Compound; Symmetry; Case; Functional; Remark; Result
CaMg2As2; No. 164; +1.6% biaxial strain parallel to (0001); GGA-PBEsol; -; ε(0) 16
In2AlB3As6; No. 174; -; rev-vdW-DF2; doubtful; density of states N(E) averaged over approximately E_F ± 0.4 eV 0.115 states/eV per atom
AlIn2GaN4; No. 8; [010]–[100] shear strain: +0.75%; PET-MAD-S 1.6+D3(BJ) (machine-learned potential); -; "E_strained − E_unstrained 0.192 meV atom⁻¹; τ 0.599 GPa"
ordered Ga0.25Al0.75N; No. 6; ordered Pm structure with 42% unlike-atom pairs; GGA-PBEsol; -; ΔE relative to the Pm ordered structure (33% unlike pairs) 0.185 meV atom⁻¹